Computed values

r2SCAN run on GeSi (R-3m), (10-14) surface finished: surface formation energy = 1.27 J m⁻²
r²SCAN+rVV10 run on ZrRhCuSn (F-43m) finished: rigidity modulus = 30 GPa, Young's modulus of elasticity = 86 GPa
r²SCAN+rVV10 run on BeGeSb2 (I-42d) finished: V/N = 25.1 Å3/atom
r2SCAN run on Be3CrN4 (P-43m) finished: net magnetic moment μ = 0.00 Bohr magnetons per atom
HSE06 run on Zn3BeSi2O8 (R3) finished: calculated energy band gap = 5.40 eV
r²SCAN0, of the electrons alone, at long wavelengths run on Rb2HfO3 (Cmce) finished: n_max − n_min = 0.022, index of refraction (n) = 1.605
r²SCAN+rVV10 run on Zn3InPS3 (R3m) finished: calculated density = 4.34 g/cm3, signed distance to the hull of all other phases (positive above) = 59 meV per atom, E_coh per atom = 3.32 eV/atom
Boltzmann equation in r²SCAN run on Ga2Si2O7 (C2/c), temperature: 300 finished: κl,avg (300 K, phonon BTE, r2SCAN) = 12.40 W/(m·K), mean phonon Γ/ω at 300 K (r2SCAN BTE) = 1.24 %, relative coherence contribution to the lattice thermal conductivity at 300 K (BTE, r2SCAN) = 3.12 %
r²SCAN, for the best-conducting or the mean polarisation run on Ca2YC6 (C2/m) finished: lowest plasmon energy for the most conductive or the average polarisation = 2.07 eV
r2SCAN run on BeB2CN4 (I-42m) finished: bulk elastic modulus = 364 GPa
r²SCANh run on In2Al3As5 (Imm2) (remark: without LO-TO splitting) finished: maximum zone-center phonon frequency (no LO-TO splitting) = 361 cm-1
the Boltzmann equation for a metal (on r²SCAN's electron-phonon coupling, with PBEsol's spin-orbit correction) run on In3SbSe2 (I4/mmm) finished: r2SCAN electron mean free path at 300 K, including any spin-orbit correction = 6.2 nm, r2SCAN electron-phonon resistivity at 300 K, SOC-corrected where applicable = 32.96 μΩ-cm, r2SCAN square-wire resistivity ρ (w = 8 nm, T = 300 K, any SOC correction included) = 45.9 μΩ-cm, electron Drude lifetime τD at T = 300 K from r2SCAN, with spin–orbit correction if any = 5.2 fs, ratio of the largest to the smallest principal resistivity = 1.64, phonon-limited electrical resistivity at 300 K in the lowest-resistivity direction = 28.65 μΩ-cm
r²SCAN+rVV10 run on Cs2NiTe2 (Pnnm), (100) surface, no spin finished: ionization potential = 2.77 eV
PBEsol run on LaRu2Be6 (Cmmm) finished: rigidity modulus = 81 GPa, Young's modulus of elasticity = 200 GPa
r²SCAN+rVV10 run on BiZnAlSe4 (P4/nnc) finished: rigidity modulus = 22 GPa, Young's modulus of elasticity = 56 GPa
r2SCAN run on BaCaTiO4 (P21/c) finished: formation energy from the elements = -3.29 eV/atom
r2SCAN run on ZnMoO4 (zinc molybdate) (C2/m) finished: formation energy from the elements = -1.97 eV/atom; vs experiment: ZnMoO4 (P-1): formation enthalpy -1139.7 kJ/mol
HSE06 run on AgZn2InS4 (I-4), carriers: holes finished: minimum effective mass of holes over all directions at the HSE06 level = 0.83 m0, mh* in the heaviest direction (HSE06) = 0.98 m0, hole density-of-states effective mass (HSE06) = 1.74 m0, assured HSE06 hole DOS effective mass = 1.74 m0, hole Fermi surface complexity factor (HSE06) = 2.8, assured HSE06 complexity factor for holes = 2.8
r²SCANh run on LuAu2ScSe2S2 (Pmc2_1) (remark: without LO-TO splitting) finished: maximum zone-center phonon frequency (no LO-TO splitting) = 362 cm-1
r²SCAN+rVV10 run on CaCdSeS (R3m), (10-14) surface finished: surface formation energy = 0.53 J m⁻²
r2SCAN run on Hg3V2O6 (C2/m) finished: formation energy from the elements = -1.67 eV/atom
Boltzmann equation in r²SCAN+rVV10, with Ca's mass set to 173 run on NaCaTmS3 (Imm2), temperature: 300, mass of: Ca, mass: 173.0 finished: average lattice thermal conductivity at 300 K (BTE, r2SCAN) with the atomic mass of one element changed = 6.30 W/(m·K), maximum directional κL at 300 K from the r2SCAN phonon Boltzmann transport equation with one element's mass modified = 7.56 W/(m·K), lattice thermal conductivity along the least conductive direction at 300 K (BTE, r2SCAN, one element's atomic mass modified) = 4.33 W/(m·K), lattice thermal conductivity anisotropy κ_max/κ_min at 300 K with one element's mass changed (BTE, r2SCAN) = 1.75, orientationally averaged lattice thermal conductivity κl at 300 K with monoisotopic elements and mass substitution on one species (Peierls–Boltzmann equation, r2SCAN) = 6.38 W/(m·K), mean fractional linewidth ⟨Γ/ω⟩ at T = 300 K from the phonon BTE (r2SCAN, one element assigned a different mass) = 1.67 %
PBEsol run on ScSiS (P3m1) finished: bulk elastic modulus = 102 GPa
Boltzmann equation in the hybrid HSE06 run on VCoGe (F-43m), temperature: 300 finished: average lattice thermal conductivity at 300 K (HSE06) = 35.1 W/(m·K), HSE06 Boltzmann-transport lattice thermal conductivity κl along the poorest-conducting direction at 300 K = 35.09 W/(m·K), anisotropy factor κ_lat(max)/κ_lat(min) at T = 300 K from the BTE with the HSE06 hybrid functional = 1.00, average phonon linewidth as a percentage of frequency at 300 K from a BTE calculation at the HSE06 level = 0.35 %, coherence fraction κC/κL at 300 K (HSE06, BTE) = 0.38 %